Calculated properties

compound, space group, system, functional, remark, result
rutile stannic oxide, -, "magnesium substitutional on tin, overall spin moment 1 μB when the defect charge is -1, 0 μB when it is -2", r2SCAN + one-dimensional multiphonon theory with HSE06 coupling, "other routes probably dominate; such values missed their lab check badly, and real capture can be far faster", direct multiphonon capture cross-section at 300 K (electron capture at charge -1) 1.5e-24 cm²
cubic yttria, -, "titanium substitutional on yttrium, charge 0, spin 1/2, on the Y site with 6 O at a mean 2.28 Å, about S6 symmetry, nucleus: Ti with 6 O at 2.14 to 2.16 Å, part of the defect and with the most spin", r2SCAN on HSE06 geometries, -, net spin on the atom (in its Voronoi cell) 0.901 electrons
dissociation of adsorbed SiClCH3 into adsorbed CH3 and SiCl on Ni/Si-terminated NiSi(010) (lattice parameters b < a < c), -, -, harmonic transition-state theory on optB88-vdW//rev-vdW-DF2, the same calculation in rev-vdW-DF2 missed its lab check on barriers, "log10 of the forward rate constant in s⁻¹ (200 °C) 4.1; log10 of the forward rate constant in s⁻¹ (300 °C) 5.6; log10 of the forward rate constant in s⁻¹ (400 °C) 6.6; log10 of the backward rate constant in s⁻¹ (300 °C, per site at unit coverages) 3.6"
"*NH3 → *NH2 + *H on PF3*-precovered Mo(110), 3.6 PF3* nm⁻²", -, cell cross-section 1.12 nm^2, r2SCAN+rVV10//rev-vdW-DF2, not checked against measurements, reaction energy (each species adsorbed separately) -0.60 eV
amorphous In-Ga oxide (In:Ga = 1:2), -, "Ga atom (bonded to 4 O; 3.38 Å from the defect) at an O vacancy (charge +2; the missing O was bonded to 1 In and 2 Ga; nearest metals Ga at 2.1 Å, Ga at 2.4 Å, Ga at 2.8 Å, In at 3.2 Å and Ga at 3.4 Å)", LAK on r2SCAN geometries, such values missed their lab check; a learned potential made the glass; includes a lasting rearrangement of the glass, quadrupole coupling C_Q of ⁷¹Ga 19.1 MHz
hexagonal boron nitride, -, "oxygen–vacancy defect pair (O(N)–V(B)), at the measured lattice, charge -1, spin 1/2, about C2v symmetry, nucleus: B with 3 N at 1.44 to 1.46 Å, 3.8 Å from the atom with the most spin, mean of 2 alike", HSE06, -, quadrupole coupling eQVzz/h of ¹¹B 3.68 MHz; field-gradient asymmetry η 0.10; net spin on the atom (in its Voronoi cell) 0.003 electrons; net s spin on the atom (in its PAW sphere) 0.001 electrons; net p spin on the atom (in its PAW sphere) 0.002 electrons
"Si3H8* on acac-precovered CoSi(100) (mixed Co–Si termination, 2.6 acac ligands/nm²)", -, "1.56 nm² cell, acac: acetylacetonate", RPBE//rev-vdW-DF2, the same calculation in rev-vdW-DF2 missed its lab check on clean surfaces; an adsorbate has partly split; it may split as it lands, adsorption energy (negative if bound) -0.30 eV
alpha-aluminum oxide, -, "carbon–silicon defect pair (C(Al)–Si(Al)), charge -1, spin 1/2, about C1 symmetry, nucleus: C with 2 O at 1.41 to 1.43 Å and 1 Si at 1.79 Å, part of the defect and with the most spin", HSE06, -, principal ¹³C hyperfine value (smallest in size) 371 MHz; principal ¹³C hyperfine value (middle in size) 374 MHz; principal ¹³C hyperfine value (largest in size) 604 MHz; core-polarization part of the isotropic ¹³C hyperfine coupling -81.5 MHz
a-In-Zn-O (cation ratio In:Zn = 2:1), -, "In atom (bonded to 5 O and 1 H; to 5 O without the defect; 1.92 Å from the defect) at interstitial H (charge -1; as H on metal; nearest metals In at 1.8 Å, In at 1.9 Å, Zn at 2.9 Å, In at 3.0 Å and In at 3.2 Å)", LAK on r2SCAN geometries, "such values missed their lab check, which had only other elements; a learned potential made the glass; usually not the lowest form at this charge", quadrupole coupling C_Q of ¹¹⁵In -118 MHz
bare W(110), -, "one impact of a neutral 50 eV Ar atom, incident at 30° from the normal, on a line that passes 0.55 Å from W at the top and 0.63 Å from W 2.1 Å below the top, slab at 0 K, depths below the host's highest atom, negative above it", r2SCAN molecular dynamics, "one trajectory, not a mean", gain in potential energy (at 0.8 fs) -0.03 eV; gain in potential energy (at 5 fs) 0.00 eV; gain in potential energy (at 9.2 fs) 0.17 eV; gain in potential energy (at 13.4 fs) 0.74 eV; gain in potential energy (at 17.6 fs) 3.15 eV; gain in potential energy (at 22.2 fs) 22.37 eV
La2O3(s), P-3m1, etch reaction 1/2 La2O3(s) + 3 HCl(g) + 2 NH3(g) → LaCl3(NH3)2(g) + 1.5 H2O(g), RPBE//r2SCAN+rVV10, only r2SCAN+rVV10 has a lab check's verdict, overall reaction energy per atom removed -2.34 eV
"polar orthorhombic (Pca21) ZrO2 with Sr on 3.12% of the cation sites, compensating vacancies on 1.56% of the O sites and uncompensated vacancies on 3.12% of the O sites", -, "stress-free, one quasi-random Zr31SrO61 cell, uniform polarization reversal with the polar and spacer layers swapping roles", PBEsol, not checked against measurements, "switching barrier 39.8 meV per formula unit; energy of the reversed state relative to the start, with the dopants left in place 29.0 meV per formula unit; spontaneous polarization (half the charge switched along c) 47.3 μC/cm²"
decomposition of Rh(CH2CHCH2)(CO)2* to Rh(CH2CHCH2)(CO)* + CO* on CH2CHCH2-covered Al/Rh-terminated RhAl(110) at 2.0 CH2CHCH2/nm², -, cell cross-section 1.01 nm^2, harmonic transition-state theory on r2SCAN+rVV10//rev-vdW-DF2, "the same calculation in rev-vdW-DF2 missed its lab check on clean surfaces' barriers; may be too fast, as any rise to the separated fragments isn't counted", "log10 of the forward rate constant in s⁻¹ (200 °C) 10.0; log10 of the forward rate constant in s⁻¹ (300 °C) 10.6; log10 of the forward rate constant in s⁻¹ (400 °C) 11.0; log10 of the reaction probability per collision from the gas (300 °C, if the layer doesn't block it) 0.0"
amorphous HfF4, -, "reaction Hf* + 4 F* + 3 Si(CH3)3(OCH3)(g) → Hf vacancy + HfF(OCH3)3(g) + 3 SiF(CH3)3(g) at a top Hf atom (originally bonded to 6 F), 1.39 nm^2 surface supercell", ωB97M-V//r2SCAN+rVV10, r2SCAN+rVV10 missed its lab check on which materials etch; one site of one small amorphous model, overall reaction energy per atom removed 2.74 eV
CH3 on the Al-terminated (100) surface of RuAl precovered with 5.6 Cl/nm², -, cell cross-section 1.07 nm^2, rev-vdW-DF2, the search may have missed a lower arrangement of the layer, net Bader charge on the adsorbate -0.71 e; work function change on adsorption 0.08 eV; highest harmonic wavenumber of the adsorbate 3015 cm-1
zincblende silicon carbide, -, "carbon–carbon defect pair (C(Si)–C(Si)), minimum-energy configuration at every charge state", HSE06, not checked against measurements, "relaxation volume (charge +1, Fermi level at the valence band top) -15.9 Å³; relaxation volume (charge +1, Fermi level at the conduction band bottom) -16.3 Å³; slope of the formation energy with tensile biaxial strain in the (001) plane (charge +1, Fermi level at the valence band top, minimum over orientations) 262 meV/%; slope of the formation energy with tensile biaxial strain in the (001) plane (charge +1, Fermi level at the valence band top, maximum over orientations) 326 meV/%; slope of the formation energy with tensile strain under uniaxial stress along [110] (charge +1, Fermi level at the valence band top, minimum over orientations) 73 meV/%; slope of the formation energy with tensile strain under uniaxial stress along [110] (charge +1, Fermi level at the valence band top, maximum over orientations) 223 meV/%"
amorphous In-Ga-Zn-O (In:Ga:Zn = 4:1:1), -, "O atom (bonded to 2 In and 1 Ga; 3.52 Å from the defect) at an O vacancy holding two H (charge 0; as two H on metals; the missing O was bonded to 3 In; nearest metals In at 2.1 Å, In at 2.2 Å, In at 2.2 Å, In at 3.0 Å and In at 3.4 Å)", r2SCAN, not checked against measurements; a learned potential made the glass; with the core hole its sign may differ, initial-state O 1s binding-energy shift (relative to its element's mean in the defect-free film) -0.22 eV; initial-state O 1s binding-energy shift (relative to the same atom without the defect) 0.01 eV
aqueous-phase scission of the silicon–nitrogen bond in SiF3-NHSi(CH3)3 (a molecular model for SiCN) by HF, -, "associative pathway, 3 additional explicit waters, etchant concentration 1 mol/L", r2SCAN-D4/SMD//B3LYP-D4, this method missed its lab check, "Gibbs energy of the reactant complex relative to the separated reactants (25 °C) 27.4 kJ/mol; Gibbs energy of the first transition state relative to the separated reactants (Si-F forms and 2 H transfers, 25 °C) 28.8 kJ/mol; Gibbs energy of the first intermediate relative to the separated reactants (adduct, 25 °C) 2.6 kJ/mol; Gibbs energy of the second intermediate relative to the separated reactants (adduct, 25 °C) -26.2 kJ/mol; Gibbs energy of the third transition state relative to the separated reactants (Si-O forms, 25 °C) -15.3 kJ/mol; Gibbs energy of the third intermediate relative to the separated reactants (adduct, 25 °C) -56.4 kJ/mol"
bare TiN(100) surface, -, "surface N atom (bonded to 5 Ti, and to W of the adsorbate; level with the adsorbate-free surface's top heavy atom) beside intact adsorbed WOCl4, surface concentration Γ = 0.86 nm⁻²", RPBE ΔSCF on r2SCAN+rVV10 geometries, "its lab check passed, but had no case like this", "core-level N 1s binding energy (from the Fermi level, calibrated to one measured line) 397.73 eV; core-level N 1s binding-energy shift (relative to the substrate's own line) 0.51 eV"
Σ99 (771)[1-10] symmetric tilt grain boundary in fcc Cu, -, "66-site bicrystal, 2.5 Å wide at its narrowest, GBs every 12 Å, 450 eV basis cutoff, strained along the GB normal at 0 K with lateral lattice constants fixed, ε = 0 at the pristine bicrystal length, positive = tensile", RPBE, a lower structure of the boundary exists, normal stress (at 0% strain) 0.2 GPa; normal stress (at 3% strain) 4.3 GPa; normal stress (at 6% strain) 7.1 GPa
H/Si(110) (H-capped everywhere but the reacting site), -, "band of the Ge-Si stretch of SiH2 bonded to Cl and Ge (one mode per cell) at the reacting site after the step SiH2Cl2(g) → SiH2Cl* + Cl* (at two bonded surface atoms (bare Si and bare Ge)), supercell cross-section 1.3 nm²", PBEsol, the product may have lower forms, mean length of the stretching bonds 2.400 Å
Sb_i in amorphous Ru37Ta37N26, -, "largest interstitial voids as initial sites, relaxed, arithmetic mean over sites", RPBE on r2SCAN geometries, the same calculation in r2SCAN missed its lab check; a learned potential made the glass; single hops understate the barrier to diffusion, barrier of the easiest single hop 2.76 eV; solution energy at the easiest hop's saddle (against bulk Sb) 3.74 eV
interstitial Cl in non-crystalline Ga-Zn oxide of metal ratio Ga:Zn = 1:2, -, "at a site where it rests at charge -1 as a chloride ion, with Cl bonded to Zn at 2.29 Å, Zn at 2.59 Å, Zn at 2.78 Å, Zn at 2.79 Å, Fermi level at the conduction band minimum, against ½Cl2", HSE06, a learned potential made the glass; not checked against measurements; one site in one model; includes a lasting rearrangement of the glass, formation energy (charge -1) -1.30 eV
Mo(110)/m-HfO2(010)/Mo(110) stack with 5.6 extra O atoms per nm², -, Hf atom (bonded to 6 O at 2.02 to 2.21 Å and 1 H at 2.15 Å; bonded to the added H; 3.2 Å into the monoclinic HfO2(010) from the electrode's outer plane) at H on O's site (1.8 Å into the monoclinic HfO2(010) from the electrode's outer plane) in a stack, r2SCAN, one small model of the interface, Bader charge of Hf (ground state) 2.66 e; gain of electrons on the atom with a core hole (in the bands within about 1 eV of the Fermi level) 0.40